formula & symmetry & case & method & remark & result \\
\hline
zinc-blende GaP & - & point defect $\mathrm{H_{i}}$, M$_{tot}$ = 0 μ_B at q = +1, M$_{tot}$ = 1 μ_B at q = 0, metastable state at q = +1 & DD-r2SCAN & one charge is never the lowest (negative U) & ΔQ (+1/0) 3.44 amu^½ Å; maximum atomic displacement between charge states +1 and 0 0.38 angstrom \\
HfZrO$_4$ & Pc & $\mathrm{Sr_{Hf}}$-$\mathrm{v_{O}}$ pair, polar orthorhombic phase, Hf and Zr in alternate (001) planes, charge -1, spin 1/2, on the O site with 2 Hf and 1 Zr at a mean 2.11 Å, about C1 symmetry, nucleus: Hf with 6 O at 2.03 to 2.22 Å, 3.59 Å from the atom with the most spin & r2SCAN on HSE06 geometries & - & N↑ − N↓ in the atom's Voronoi cell 0.158 electrons \\
bare (111)-oriented Ir & - & band of the symmetric C-H stretch of CH3 bonded to C (the higher in wavenumber of 2 such; one mode per cell) at the reacting site after the step ZnEt2 → ZnEt* + Et*, cell area 1.0 nm² & rev-vdW-DF2 & such values missed their lab check in r2SCAN+rVV10; the product may have lower forms & harmonic wavenumber 2906 1/cm \\
aqueous equilibrium [Sb(OH)$_6$]⁻ + C$_3$H$_4$O$_4$ ⇌ [Sb(C$_3$H$_2$O$_4$)(OH)$_4$]⁻ + 2 H$_2$O & - & ligand, in any protonation state: malonate & r2SCAN-D4/SMD//B3LYP-D4 with 12 explicit outer waters & not checked against measurements, and ωB97M-V/SMD's mean absolute error on binding constants is 2.5 log units & log K at 25 °C 4.2 \\
β-Ga$_2$O$_3$ & - & $\mathrm{Hf_{Ga}}$-$\mathrm{O_{i}}$ pair, charge -1, on the Ga site with 6 O at 1.94 to 2.07 Å, atom: Ga with 5 O at 1.89 to 1.91 Å, 1.9 Å from the defect & r2SCAN ΔSCF & such values missed their lab check, which had only other elements & Ga 2p BE shift referenced to the same crystallographic site in the pristine host -0.96 eV; Ga 2p core-level shift with respect to the site-averaged pristine bulk value -0.91 eV; initial-state term of ΔE$_B$(Ga 2p) (defective minus perfect crystal, same site) -0.95 eV; final-state contribution to the Ga 2p core-level shift relative to the same site in the perfect crystal -0.01 eV \\
the second transition state in the aqueous cleavage of the Si-N bond of Si(NH2)(OH)2-NH2 (a cluster model of silicon nitride) by HF with HCl & - & 3 further explicit waters, etchant at 1 mol/L, its parts already together, associative path; at this point: 2 H transfers & B3LYP-D4/C-PCM & - & Si(central)–N(leaving) bond length 1.969 angstrom; imaginary frequency magnitude 586 1/cm \\
zircon-type HfSiO$_4$ & - & point defect $\mathrm{Co_{Hf}}$, most stable geometry for each charge state & HSE06 & the supercell may bias an open shell's anisotropy; not checked against measurements & biaxial strain coefficient of the formation energy, (001) plane, tensile strain positive, charge state q = 0 110 meV/%; strain derivative of the defect formation energy for uniaxial stress along [100] (tensile strain positive), charge state 0, minimum over defect orientations 31 meV/%; dE_f/dε for uniaxial stress ∥ [100] (ε > 0 in tension, q = 0, max. over orientations) 74 meV/% \\
amorphous HfO$_2$/amorphous InGaZn$_4$O$_7$ heterostructure & - & O atom (bonded to 2 Zn at 2.04 to 2.12 Å, 1 Hf at 2.06 Å and 1 In at 2.34 Å; 2.3 Å from the defect's centre; 1.0 Å into the amorphous InGaZn4O7 from the interface) at an O vacancy (charge 0; 0.6 Å into the amorphous InGaZn4O7 from the interface) in a stack & PBEsol ΔSCF on HSE06 geometries & atoms' shifts narrowly missed their lab check; one small model of the interface & ΔBE(O 1s) vs. the interior mean of defect-free amorphous InGaZn$_4$O$_7$ -0.64 eV; initial-state component of the O 1s binding-energy shift, referenced to the average peak position inside the pristine a-InGaZn$_4$O$_7$ -0.47 eV; O 1s CLS, screening part (ref. mean line inside defect-free a-InGaZn$_4$O$_7$) -0.17 eV \\
adsorbed W monomer on Cl-modified Cu(100) (¼ ML Cl) & - & - & r2SCAN+rVV10 & this method missed its lab check on metal adatoms; the adatom is metastable, as it's lower once it enters or rearranges the surface; functionals disagree on its spin; the added element's arrangement is assumed & energy change on adsorbing an isolated atom on the surface (negative if bound) -5.014 eV \\
O/Al(111) at a coverage of 7.3 atoms/nm² & - & recoil ejection of AlO from the surface, outward-normal kick to the whole AlO group incl. shared ligands, 8 Al-Al, 1 Al-O and 2 O-Al bonds to the surface, Al 0.70 Å below the highest atom, 0.83 nm² cell, 0 K, single trajectory at 11.66 eV recoil, departing fragment = kicked atoms plus ligands still attached, minus any that broke away & r2SCAN molecular dynamics & - & Δz(t = 72.67 fs) of the outgoing fragment 3.53 angstrom; Δz(t = 96.2 fs) of the outgoing fragment 4.00 angstrom; Δz(t = 123.93 fs) of the outgoing fragment 4.51 angstrom; Δz(t = 159.97 fs) of the outgoing fragment 5.01 angstrom \\
SnF$_4$ (bulk) & I4/mmm & etch reaction SnF4(s) + 4 CH3COOH(g) → Sn(CH3COO)4(g) + 4 HF(g) & RPBE//r2SCAN+rVV10 & only r2SCAN+rVV10 has a lab check's verdict & total reaction energy per atom removed 0.59 eV \\
bare GaN(10-10) & - & ordered monolayer of the carboxylic acid C13H26O2 (R-COOH → RCOO* + H*, R = dodecyl, H* on a surface anion), 4.06 molecules per nm², 2 per cell & BEEF-vdW on rev-vdW-DF2 geometries & this kind of calculation missed its lab check; such changes were mostly too negative & work function change upon coating (vacuum level shift, no band bending) -0.80 eV \\